{"compound": "monoclinic hafnia", "system": "carbon substituting for oxygen paired with carbon substituting for oxygen (CO–CO), lowest-energy configuration for each charge state", "method": "HSE06", "remark": "not checked against measurements", "change in defect formation energy at -1.5% volumetric strain under hydrostatic deformation, charge state +2, Fermi level at the VBM [meV]": 52, "change in defect formation energy at +1.5% volumetric strain under hydrostatic deformation, charge state +2, Fermi level at the VBM [meV]": -89, "change in defect formation energy at -2% biaxial strain in the (001) plane for charge state +2, with the Fermi level at the VBM [meV]": 70, "change in defect formation energy at +2% biaxial strain in the (001) plane for charge state +2, with the Fermi level at the VBM [meV]": -205, "ΔE_f (q = +2, E_F = E_VBM) at -1% strain under uniaxial stress along [100] [meV]": 7, "ΔE_f (q = +2, E_F = E_VBM) at +1% strain under uniaxial stress along [100] [meV]": -19}
{"compound": "4H-silicon carbide", "space_group": "P63mc", "system": "interstitial fluorine paired with interstitial fluorine (F_i–F_i), lowest-energy configuration for each charge state", "method": "HSE06", "remark": "the pair may not be bound; not checked against measurements", "change in defect formation energy at -1.5% volumetric strain under hydrostatic deformation, charge state -2, Fermi level at the VBM [meV]": 393, "change in defect formation energy at +1.5% volumetric strain under hydrostatic deformation, charge state -2, Fermi level at the VBM [meV]": -381, "change in defect formation energy at -2% biaxial strain in the (001) plane for charge state -2, with the Fermi level at the VBM [meV]": 731, "change in defect formation energy at +2% biaxial strain in the (001) plane for charge state -2, with the Fermi level at the VBM [meV]": -1062, "E_form(ε = -1%) − E_form(ε = 0), uniaxial σ ∥ [100], q = -2, E_F = E_V, lowest-energy orientation [meV]": 39, "E_form(ε = +1%) − E_form(ε = 0), uniaxial σ ∥ [100], q = -2, E_F = E_V, lowest-energy orientation [meV]": -246}
{"compound": "wurtzite AlN", "space_group": "P63mc", "system": "Na on Al's site, in its lowest form at each charge", "method": "HSE06", "remark": "not checked against measurements", "change in defect formation energy at -1.5% volumetric strain under hydrostatic deformation, charge state -2, Fermi level at the VBM [meV]": 200, "change in defect formation energy at +1.5% volumetric strain under hydrostatic deformation, charge state -2, Fermi level at the VBM [meV]": -205, "change in defect formation energy at -2% biaxial strain in the (001) plane for charge state -2, with the Fermi level at the VBM [meV]": 817, "change in defect formation energy at +2% biaxial strain in the (001) plane for charge state -2, with the Fermi level at the VBM [meV]": -904, "E_form(ε = -1%) − E_form(ε = 0), uniaxial σ ∥ [100], q = -2, E_F = E_V, lowest-energy orientation [meV]": 156, "E_form(ε = +1%) − E_form(ε = 0), uniaxial σ ∥ [100], q = -2, E_F = E_V, lowest-energy orientation [meV]": -165}